DFT results

Compound  Space group  System  experiment  Method  Remark  Result
NbO  Pm-3m  -  -  N12  without LO-TO splitting  top optical phonon 551 cm-1
rock-salt TlBr  Fm-3m  -  TlBr (Pm-3m): refractive index 2.37; TlBr (cubic, Pm-3m): electronic permittivity 5.34  DFT (PBEsol)  -  mean electronic relative permittivity 5.371; long-wavelength refractive index (mean over directions) 2.317; birefringence (extraordinary less ordinary index) 0.000
MgHgC4N4S4  I-4  -  -  DFT (r2SCAN)  -  energy of formation -0.11 eV/atom
Cu2MoBr6  R-3  -  -  r2SCAN+D3(BJ)  without LO-TO splitting  top optical phonon 224 cm-1
AuAg2Sn2Sb  R-3m  -  -  HSEsol  -  density of states within about 0.2 eV of the Fermi level 0.404 states/eV per atom
Pt10GaSn  P-1  -  -  PET-OMat-S (machine-learned potential)  -  transverse speed of sound in a polycrystal 1.203 km/s; elastic Debye temperature 162.1 K
CsKWO2F4  Cm  biaxially strained by +3% in the (001) plane  -  DFT (PBEsol)  -  energy relative to the unstrained cell 3.062 meV/atom; mean in-plane stress, positive in tension 0.732 GPa
Mn2RhB2  Cmmm  -  -  PET-OMat-S (machine-learned potential)  -  shear modulus (Hill average) 124.8 GPa; Young's modulus (Hill average) 305.7 GPa; Poisson's ratio (Hill average) 0.225; longitudinal speed of sound in a polycrystal 6.642 km/s; transverse speed of sound in a polycrystal 3.958 km/s; elastic Debye temperature 610.1 K